BaPd2Bi in #62, (201)-oriented surface / r2SCAN meta-GGA / surface energy γ 0.59 J m⁻²